Calculated properties

amorphous SiO2 with 4.1 OH per nm², etch step (*O)2SiF2 + H2O(g) → (*O)SiF2(OH) + *OH (H2O breaking the Si-O back bond; once the site has reacted with 1 HF), at a site where one Si atom starts bonded to F at 1.57, F at 1.58, O at 1.59, O at 1.61 Å, 1.45 nm² cell / ωB97M-V//r2SCAN+rVV10 with a CCSD(T) cluster correction (remark: r2SCAN+rVV10 missed its lab check on barriers; one patch of a glass that a learned potential made; one site of one small amorphous model; the surface is metastable, as it has a lower form) / activation barrier relative to the adsorbed state 1.43 eV / apparent activation barrier relative to the separated reactants 0.77 eV / activation barrier in the reverse direction 0.86 eV
hydrogen-passivated Si(100)-2×1 surface with one hydrogen atom on each dimer atom, etch step (*Si)2(*SiH)Si(CH3) + HF(g) → (*Si)2SiF(CH3) + *SiH2 (HF breaking the Si-Si dimer bond), computational cell spanning 1.18 nm² in the surface plane / HSE06-D3(BJ)//r2SCAN+rVV10 (remark: r2SCAN+rVV10 missed its lab check on barriers) / activation barrier relative to the adsorbed reactants 1.73 eV / transition state energy E_TS referenced to the free reactants 1.56 eV / backward activation energy E_a,b 2.58 eV
O-precovered W(110) (θ = 0.5 ML, threefold hollows, 2×1 structure), reaction Hf(NMe2)4 → C8H23HfN4* + H* (by C-H scission, on the surface's metal atoms; Hf(NMe2)4 = tetrakis(dimethylamido)hafnium), cell footprint 1.13 nm² / r2SCAN+rVV10 (remark: this method missed its lab check on barriers; the adsorbed molecule has a nearly broken bond) / activation energy from the adsorbed state 0.66 eV
otherwise clean Si(001)-2×1, reaction SiH2* → SiH* + H* (decomposition of an adsorbed fragment; the group's H moves to a surface Si atom that is bonded to its site) bridging neighbouring atoms of two dimers in one row (Si and Ge), 2.36 nm² cell / HSE06-D3(BJ)//r2SCAN+rVV10 (remark: r2SCAN+rVV10 missed its lab check on barriers; a state with two lone dangling bonds may have a lower, spin-polarized form) / reaction barrier 1.02 eV / ΔE‡_rev 0.93 eV
amorphous Si3N4 with 4.3 NH2 and 4.3 NH per 100 Å² of surface, reaction N-H* + Ru(dmbd)(CO)3 → N-Ru(CO)3(dmbd·H)* (Ru(dmbd)(CO)3 = tricarbonyl(2,3-dimethylbutadiene)ruthenium), cell footprint 1.16 nm² / HSE06-D3(BJ)//r2SCAN+rVV10 (remark: r2SCAN+rVV10 missed its lab check on barriers; a lower path may exist; its edge-sharing tetrahedra may be unusually reactive; one patch of a glass that a learned potential made; the slab has a lower form) / activation energy from the adsorbed state 1.95 eV / ΔE_TS (vs. separated reactants) 1.07 eV
(-111) facet of monoclinic HfO2 bearing 2.3 terminal and 6.9 bridging chlorine atoms per square nanometer, reaction Cl* + SiMe3(NMe2) → NMe2* + SiMe3Cl (SiMe3(NMe2) = (dimethylamino)trimethylsilane), cell footprint 1.31 nm² / optB88-vdW//r2SCAN+rVV10 (remark: r2SCAN+rVV10 missed its lab check on barriers; includes the strain of a crowded layer) / activation energy from the adsorbed state 2.73 eV / ΔE_TS (vs. separated reactants) 2.08 eV
amorphous InGaZnO4 with 6.9 OH/nm², reaction O-H* + O-SiH2(NEt2)* → (O)2SiH2* + HNEt2 (later ligand exchange; following O-H* + SiH2(NEt2)2 → O-SiH2(NEt2)* + HNEt2; the grafted Si is bonded to one O of the surface), cell cross-section 1.16 nm² parallel to the surface / HSE06-D3(BJ)//r2SCAN+rVV10 (remark: r2SCAN+rVV10 missed its lab check on barriers; may be largely strain; one patch of a glass that a learned potential made) / reaction barrier 0.87 eV / reverse barrier from the adsorbed products 0.19 eV / E_a,overall incl. desorption (largest energy increase from any state to a later one) 1.68 eV
clean GaAs (110), reaction Ga(CH3)3(g) → Ga(CH3)2* + CH3* (dissociative adsorption; Ga(CH3)2 goes to the As atom and CH3 to the Ga atom) at two bonded surface atoms (bare Ga and bare As), cell cross-section 1.35 nm² parallel to the surface / r2SCAN+rVV10 (remark: this method missed its lab check on barriers; a lower path may exist; no saddle was found) / ΔE‡ (from the start of the path) 0.00 eV
bare TiN(100) surface, reaction Ru(chd)(CO)3 → Ru(chd)(CO)2* + CO* (Ru(chd)(CO)3 = tricarbonyl(1,3-cyclohexadiene)ruthenium), cell footprint 1.16 nm² / RPBE//r2SCAN+rVV10 (remark: r2SCAN+rVV10 missed its lab check on barriers) / activation energy from the adsorbed state 0.91 eV / ΔE_TS (vs. separated reactants) 1.59 eV
hydroxylated α-Al2O3(0001) with 15.3 bridging OH/nm², reaction O-H* + B2H6 → O-B2H5* + H2 (first ligand exchange), cell cross-section 1.37 nm² parallel to the surface / rev-vdW-DF2//r2SCAN+rVV10 (remark: r2SCAN+rVV10 missed its lab check on barriers; a lower path may exist; other bonds change too) / activation energy from an intermediate 1.97 eV / relative energy of the transition state (zero = separated reactants) 1.30 eV / reverse barrier from the adsorbed products 0.55 eV / E_a,overall incl. desorption (largest energy increase from any state to a later one) 1.97 eV
clean Pd(111), etch step CH3F(g) → CH3 (on 1 Pd) + F (on 3 Pd) (CH3F breaking its C-F bond), simulation cell with a 1.05 nm² cross-section parallel to the surface / rev-vdW-DF2//r2SCAN+rVV10 (remark: not checked against measurements; its electronic state is in doubt) / activation barrier relative to the adsorbed state 1.61 eV / apparent activation barrier relative to the separated reactants 1.40 eV / activation barrier in the reverse direction 1.38 eV / largest cumulative energy rise between any state and a later one on the reaction pathway 1.61 eV
hydrogen-passivated Ge(100)-2×1 surface with one hydrogen atom on each dimer atom, etch step (*Ge)GeF3 + HF(g) → *GeH + GeF4(g) (HF breaking the last Ge-Ge back bond; once the site has reacted with 2 HF), computational cell spanning 1.28 nm² in the surface plane / HSE06-D3(BJ)//r2SCAN+rVV10 (remark: r2SCAN+rVV10 missed its lab check on barriers; a lower path may exist) / activation barrier relative to the adsorbed reactants 2.25 eV / transition state energy E_TS referenced to the free reactants 1.89 eV